Computed values

r2SCAN+SOC run on B2 LaZn finished: mean density of states in a window of roughly ±0.2 eV centred on E_F = 1.014 states/eV per atom, ⟨v_F⟩ = 3.964 10⁵ m/s
vdW-DF2 run on LiSeSbS [Pm], in the LiSeAsS lattice finished: mean density of states in a window of roughly ±0.2 eV centred on E_F = 0.016 states/eV per atom
HISS+SOC run on MgIn2ZnF6 [Fm-3m] finished: largest normal-mode wavenumber at the simulation cell's Brillouin-zone center = 463.2 cm-1, isotropic Poisson ratio (VRH) = 0.315, aggregate compressional wave velocity V_P = 4.870 km s⁻¹, shear sound speed (polycrystalline) = 2.533 km s⁻¹, elastic-constant Debye temperature T_D = 351.3 K
LDA run on enargite-type Cu₃PS₄, biaxial ε_∥ = -1.5%, (010) plane finished: energy difference ΔE with respect to the unstrained lattice = 3.833 meV per atom, direction-averaged in-plane stress σ_ip (positive for tension) = -2.511 GPa
WC run on In₃P₂ [R-3m], in the In₃As₂ lattice finished: mean density of states in a window of roughly ±0.2 eV centred on E_F = 0.316 states/eV per atom
PBEsol run on EuIrGe₂ [R-3m] (remark: doubtful: differences from other cells or methods may come from unequal k-meshes, smearings or other settings) finished: elastic constant C44 = 58.44 GPa
PET-OMAD-S (machine-learned potential) run on KYIn₂I₃Cl₃ [P1] (remark: doubtful: the cell and its end members may not have kept one structure) finished: formation energy referenced to the R3 phases of KYIn₂Cl₆ and KYIn₂I₆ = -2.699 meV per atom
PET-OMat-S (machine-learned potential) run on MgTaN₂ [I4₁/amd] finished: average volume per atom = 10.3 Å³ per atom
MACE-MPA-0 (machine-learned potential) run on Y₂PdSn [Amm2] finished: B_0 = 61 GPa
r2SCAN run on Sc₂InN₃ [Pmmm] finished: average volume per atom = 11.9 Å³ per atom
LDA run on Cd₂Hg₂Se₃Te [P3m1] finished: wavenumber of the lowest-lying optical phonon at the Brillouin zone centre (negative if imaginary) = 19.52 cm-1
r2SCAN run on GaAl4P4As [R3m] finished: average volume per atom = 20.9 Å³ per atom